Calculated properties

- RhSi [Pnma], sulfur diffusing interstitially, on the way S takes a site of Si and pushes that atom out, at the highest saddle for diffusion in three dimensions, S next to 5 Rh and 3 Si: r²SCAN shortest S-Rh interatomic distance 2.15 angstrom, shortest S-Si interatomic distance 2.25 angstrom, d(S–nearest ideal Rh site) 1.76 angstrom, S jump distance 2.36 angstrom